DFT results

SbB₇N₈ (Cm) (-0.75% uniaxial strain along [010]) was studied in PBE+D3(BJ) (remark: doubtful: the k-mesh, or the interpolation on it, may be too coarse), where its mean transverse strain equals -0.001 %.
copper(I) sulfide (Cu₂S) (P4₃2₁2) (-0.5% uniaxial strain along [110]) was studied in DFT (r2SCAN), where its mean transverse strain equals 0.203 %.